Calculated properties

Within r2SCAN meta-GGA, the rutile hafnium oxide(001) surface (thickness t = 9.6 Å) is found to have a VBM depth below vacuum of 6.3 eV. Within PBEsol+D3(BJ), the rocksalt magnesium oxide(001) surface (thickness t = 17.0 Å) is found to have a VBM depth below vacuum of 5.4 eV. As measured, MgO (Fm-3m) has an ionisation energy of 9.1 eV (UPS). The (010) surface of GeSi2 (Imma) (17.5 Å film, hydrogen-capped) was studied in DFT (PBEsol), where its VBM depth below vacuum equals 4.4 eV. Within AM05, the H1 I1 Na1 Rb1(110) surface (P4mm) (thickness t = 12.3 Å) is found to have a VBM depth below vacuum of 4.3 eV. A two-dimensional (2D) nanosheet of 3R-gallium selenide (thickness of 2 layers) was studied in PBEsol+D3(BJ), where its VBM depth below vacuum equals 5.3 eV. Measurements on GaSe (phase not stated) find an ionisation energy of 5.4 eV. A two-dimensional (2D) nanosheet of berndtite (tin disulfide) (P-3m1) (thickness of 4 layers) was studied in DFT-LDA, where its VBM depth below vacuum equals 6.8 eV. Measurements on SnS2 (P-3m1) find an ionisation energy of 6.44 eV (single crystal, 300 K, slight surface contamination, possible band bending, XPS). Within SCAN, the ordered Si0.5Ge0.5(010) surface (Imm2) (H-terminated 19.4 Å slab) is found to have a VBM depth below vacuum of 4.5 eV. Within rev-vdW-DF2, a two-dimensional (2D) nanosheet of P1 S3 Sn1 (R-3) (1-layer-thick film) is found to have a VBM depth below vacuum of 6.0 eV. A two-dimensional (2D) nanosheet of As1 Bi2 Sb1 Se1 Te5 (Pm) (1-layer-thick film) was studied in PBE+D4 (remark: doubtful), where its VBM depth below vacuum equals 5.1 eV. Within r2SCAN meta-GGA, the Al1 In2 Sb3(100) surface (I-4m2) (thickness t = 4.6 Å) is found to have a VBM depth below vacuum of 5.1 eV. A two-dimensional (2D) nanosheet of 6H-cadmium iodide (P3m1) (thickness of 3 layers) was studied in PBEsol+D3, where its VBM depth below vacuum equals 6.2 eV. the Al2 As1 Ga1 P2(11-20) surface (P3m1) (thickness t = 7.8 Å) was studied in DFT-LDA, where its VBM depth below vacuum equals 5.7 eV.